Computed values

At the PBEsol level, CsPbAs in R3m (remark: doubtful: it relaxed to a cell whose proportions differ from the given one's by over 8%) shows a ΔHf of -0.34 eV/atom.